Compound, Case, Theory, Remark, Change in adsorption energy from the clean surface (positive if weaker) [eV]
BH2 adsorbed on Mo(321) precovered with 3.0 (CH3)3CN per nm², 1.67 nm² cell, optB88-vdW//rev-vdW-DF2, the same calculation in rev-vdW-DF2 missed its lab check on clean surfaces; the layer rearranges into a lower form than its reference; the search may have missed a lower arrangement of the layer; the clean surface's cell may differ in width, -0.22
NH2NH adsorbed on Ru(10-15) precovered with 1.2 dmbd per nm², "1.69 nm² cell, dmbd: 2,3-dimethylbutadiene", rev-vdW-DF2, this method missed its lab check on clean surfaces; the clean surface was searched harder than the layer; the clean surface's cell may differ in width, 0.21